First-principles data

At the RPBE at r²SCAN's lattice level, Al on Si's site in β-Si3N4 (P63/m) (charge -1, Cs symmetry, atom: the defect's Al, with 4 N as neighbours) shows an Einstein frequency along the stiffest axis (all other atoms fixed) of 538 cm^-1.

At the r2SCAN level, interstitial Cu complexed with a substitutional Al impurity at the Si site in α-quartz silica (P3221, #154) (charge 0, C1 symmetry, atom: the defect's Al, with 4 O as neighbours) shows an Einstein frequency along the stiffest axis (all other atoms fixed) of 635 cm^-1, an Einstein wavenumber along the intermediate principal axis (all other atoms fixed) of 554 cm^-1 and a single-atom vibrational frequency in the softest direction with all other atoms frozen of 463 cm^-1.

According to r2SCAN, a C self-interstitial complexed with a substitutional Ga impurity at the Si site in 4H-silicon carbide (4H polytype, charge +1, Cs symmetry, atom: the defect's C, with 1 C, 1 Si and 1 Ga as neighbours) has an Einstein frequency along the stiffest axis (all other atoms fixed) of 1365 cm^-1, an Einstein wavenumber along the intermediate principal axis (all other atoms fixed) of 573 cm^-1 and a single-atom vibrational frequency in the softest direction with all other atoms frozen of 396 cm^-1.

According to r2SCAN, a substitutional Si impurity at the Hf site complexed with a substitutional C impurity at the O site in ordered Hf0.5Zr0.5O2 (Pc, #7) (polar orthorhombic phase, Hf and Zr in alternate (001) planes, charge +4, at a 4-fold site of O, C1 symmetry, atom: the defect's C, with 2 O and 1 Si as neighbours) has an Einstein frequency along the stiffest axis (all other atoms fixed) of 1201 cm^-1, an Einstein wavenumber along the intermediate principal axis (all other atoms fixed) of 1160 cm^-1 and a single-atom vibrational frequency in the softest direction with all other atoms frozen of 598 cm^-1.

At the r2SCAN level, interstitial F complexed with B at a substitutional site in diamond cubic silicon (charge 0, C1 but nearly Cs symmetry, atom: the defect's B, with 4 Si as neighbours) shows an Einstein frequency along the stiffest axis (all other atoms fixed) of 622 cm^-1, an Einstein wavenumber along the intermediate principal axis (all other atoms fixed) of 569 cm^-1 and a single-atom vibrational frequency in the softest direction with all other atoms frozen of 555 cm^-1.

At the r2SCAN level, interstitial H complexed with Al at a substitutional site in diamond (carbon) (charge 0, Cs symmetry, atom: the defect's H, with 1 C and 1 Al as neighbours) shows an Einstein frequency along the stiffest axis (all other atoms fixed) of 2781 cm^-1, an Einstein wavenumber along the intermediate principal axis (all other atoms fixed) of 2094 cm^-1 and a single-atom vibrational frequency in the softest direction with all other atoms frozen of 975 cm^-1.

At the r2SCAN level, interstitial H complexed with a Ga monovacancy in wurtzite gallium nitride (charge -1, C1 but nearly Cs symmetry, atom: the defect's H, with 1 N as neighbours) shows an Einstein frequency along the stiffest axis (all other atoms fixed) of 3170 cm^-1, an Einstein wavenumber along the intermediate principal axis (all other atoms fixed) of 1024 cm^-1 and a single-atom vibrational frequency in the softest direction with all other atoms frozen of 953 cm^-1.

At the r2SCAN level, a substitutional N impurity at the O site complexed with a substitutional Al impurity at the Hf site in baddeleyite-type hafnia (charge +2, at a 3-fold site of O, C1 symmetry, atom: the defect's N, with 2 O, 1 Al and 1 Hf as neighbours) shows an Einstein frequency along the stiffest axis (all other atoms fixed) of 810 cm^-1, an Einstein wavenumber along the intermediate principal axis (all other atoms fixed) of 613 cm^-1 and a single-atom vibrational frequency in the softest direction with all other atoms frozen of 535 cm^-1.

At the HSE06 at r²SCAN's lattice level, a substitutional Nb impurity at the Zr site complexed with a substitutional N impurity at the O site in m-zirconium dioxide (charge 0, at a 4-fold site of O, C1 symmetry, atom: the defect's N, with 1 Nb, 3 Zr and 4 O as neighbours) shows an Einstein frequency along the stiffest axis (all other atoms fixed) of 689 cm^-1.

According to r2SCAN, interstitial H complexed with a substitutional Zn impurity at the Al site in alpha-aluminum oxide (charge 0, C1 symmetry, atom: the defect's H, with 1 O as neighbours) has an Einstein frequency along the stiffest axis (all other atoms fixed) of 3094 cm^-1, an Einstein wavenumber along the intermediate principal axis (all other atoms fixed) of 1267 cm^-1 and a single-atom vibrational frequency in the softest direction with all other atoms frozen of 975 cm^-1.

At the RPBE at r²SCAN's lattice level, C on N's site next to a vacancy of O in Si2N2O (Cmc21) (charge 0, C1 symmetry, atom: the defect's C, with 3 Si as neighbours) shows an Einstein frequency along the stiffest axis (all other atoms fixed) of 867 cm^-1.

According to r2SCAN, a substitutional N impurity at the O site in IGZO (P2/m, #10) (Ga and Zn ordered in rows, charge -1, Cs symmetry, atom: the defect's N, with 2 Ga and 2 Zn as neighbours) has an Einstein frequency along the stiffest axis (all other atoms fixed) of 715 cm^-1, an Einstein wavenumber along the intermediate principal axis (all other atoms fixed) of 651 cm^-1 and a single-atom vibrational frequency in the softest direction with all other atoms frozen of 466 cm^-1.